HSE06-D3(BJ)//r2SCAN+rVV10 with a CCSD(T) cluster correction predicts that the reaction O-H* + InMe3 → O-InMe2* + CH4 (first ligand exchange) on OH-functionalized amorphous SiO2 (4.1 groups/nm²) (1.45 nm² cell) (remark: not checked against measurements; one patch of a glass that a learned potential made) has a reactant Ead (negative for exothermic adsorption) of -0.84 eV, a ΔE_rxn (separated reactants → separated products) of -1.95 eV, an energy of reaction with all products still adsorbed, relative to the isolated reactants of -2.04 eV and a ΔE_des (gaseous product) of 0.10 eV.
HSE06-D3(BJ)//r2SCAN+rVV10 gives the etch step (*Si)2GeF2 + HF(g) → (*Si)GeF3 + *SiH (HF breaking the Ge-Si back bond; once the site has reacted with 1 F2; Ge in place of the reacting Si atom) on dimer-reconstructed Si(100)-(2×1) surface with each dimer atom capped by one F (1.18 nm² cell) (remark: not checked against measurements) a binding energy of the reactant on the surface before reaction (negative if bound) of -0.27 eV and an energy of reaction, separated reactants to product of -0.06 eV.